First-principles data

a single Co adatom at a close-packed step of Pt(100) by r2SCAN+rVV10 => nearest-neighbor Pt distance at the step foot 2.47 Å, QTAIM charge at the foot of the step 0.69 e, magnitude of the Hirshfeld-partitioned spin moment at the step foot 2.45 μ_B
a single Co adatom on two layers of pseudomorphic Pt on Ir(111) by r2SCAN+rVV10 (remark: the added element's arrangement is assumed) => nearest-neighbour distance to Pt at the saddle point for the most facile hop 2.38 Å, height above the topmost atom of the clean surface at the saddle point of the lowest-barrier hop 1.89 Å, net atomic charge from Bader analysis at the saddle of the easiest hop 0.67 e, absolute Hirshfeld spin moment of the adatom at the saddle point of the easiest hop 2.49 μ_B